crystal & space group & system & method & remark & result \\
\hline
Sc$_{2}$Sb$_{2}$Se$_{3}$Te$_{3}$ & #8 & - & r²SCAN+rVV10 & - & calculated band gap 0.84 eV \\
WCr2 & - & (10-10) film, about 8 Å thick, with Mo for the outermost Cr & r²SCAN & - & work function 4.43 eV \\
BaSrTiRuO6 & F-43m & - & HSE & - & magnetic moment 0.20 μB/atom \\
Mo$_{2}$WS$_{3}$Se$_{3}$ & #156 & neutral molybdenum vacancy (next to 3 S and 3 Se), 36-atom simulation cell, with respect to the elemental phases & r²SCAN+D3(BJ)-ATM & - & formation energy 6.04 eV \\
WVGe$_{4}$(110) & #123 & 4.6 Å slab & PBEsol+DMFT & - & largest lasting moment of a d shell in the paramagnet 1.353 μB; largest instantaneous moment of a d shell 2.334 μB; mass enhancement of the quasiparticles 1.723 \\
Au$_{2}$TlRbI$_{4}$(001) & #23 & 8.7 Å slab & SCAN+rVV10 & - & electron affinity 3.16 eV \\
hexagonal GeSb$_{4}$Te$_{7}$ & - & aluminum substituting for antimony (site 2 of 2), 1-in-16 replacement & GGA-PBEsol & doubtful: it includes the strain energy of another functional's geometry & substitution energy -0.41 eV \\
Sn$_{4}$AsTe$_{7}$ & #164 & bromine substituting for tellurium (site 4 of 4), 1-in-21 replacement & r²SCAN+rVV10 & - & substitution energy -0.93 eV \\
Pt2NiAgAl6 & P3m1 & (11-20) surface, 8.4 Å film & r²SCAN & - & surface energy 1.44 J/m2 \\
La2Ag4InGa3 & P-4m2 & neutral Ga vacancy (4-fold site), 30-atom cell, from the pure elements & PET-OMat-S (machine-learned potential) & - & formation energy 1.27 eV \\
Pt$_{3}$Co$_{4}$Rh(010) & #12 & 6.6 Å slab & r²SCAN & - & calculated band gap 0.00 eV \\
NiRu$_{2}$Mo$_{3}$ & #187 & - & HISS & - & density of states within about 0.4 eV of the Fermi level 0.592 states/eV per atom \\